Formula  System  Method  Remark  Sphere-projected s population difference for the same atom (defective minus defect-free)
amorphous InGaZnO4  Ga atom (with a share of the trapped electrons; neighbours O at 1.84, 1.87 and 1.88 Å; nearest metal In at 2.63 Å; 5.1 Å from the defect) at interstitial H (charge -1; as a hydroxyl; nearest metals Zn at 2.3 Å, Ga at 2.3 Å, In at 2.6 Å, Ga at 2.7 Å and Ga at 3.2 Å)  DFT (r2SCAN)  a learned potential made the glass; it may ionize in a larger cell; metals trap two of the electrons, and in HSE06 such forms are almost never as stable as charge +1; includes a lasting rearrangement of the glass  0.08